AM05 run on BaCaAg4S4 (C2/m, monoclinic) finished: energy of formation = -0.82 eV per atom
r²SCAN run on CaLu2SnO6 (R3, rhombohedral) finished: energy of formation = -3.13 eV per atom
r2SCAN+D3(BJ)+SOC run on ZnHgSn2As4 (I-4, tetragonal) finished: energy of formation = -0.15 eV per atom
PBEsol run on Cr3N2 (R-3m, rhombohedral) finished: energy of formation = -0.63 eV per atom
PET-OMAD-S (machine-learned potential) run on W6PtAg (Pm-3, cubic) finished: energy of formation = 0.27 eV per atom
PBEsol run on Ti5V3 (P4/mmm, tetragonal) finished: energy of formation = 0.10 eV per atom
PBEsol run on Mo2Co5Pt (Amm2, orthorhombic) finished: energy of formation = -0.12 eV per atom
RPA@r2SCAN run on NaPSe2 (R-3m, rhombohedral) finished: energy of formation = -0.41 eV per atom